Calculated properties

Compound  System  Theory  Remark  Result
the gas-phase dissociative ionization e⁻ + ReO3Me → ReO2Me⁺ + O + 2 e⁻  -  ωB97M-V//ωB97X-D3(BJ)  not checked against measurements  thermochemical threshold Eth(0 K) 15.42 eV
SiH2(NMe2)2 adsorbed on bare CoSi2(111), ending in a Si-Co-Si trilayer  undissociated, 0.91 molecules/nm²  r2SCAN+rVV10  partly dissociated, with a bond stretched by over 18%  shortest interfacial Si-Co bond, adsorbate Si to substrate Co 2.36 Å; shortest interfacial N-Si bond, adsorbate N to substrate Si 1.85 Å; largest-magnitude change in Si-N bond length on adsorption (signed) 0.340 Å; largest-magnitude change in C-N bond length on adsorption (signed) 0.025 Å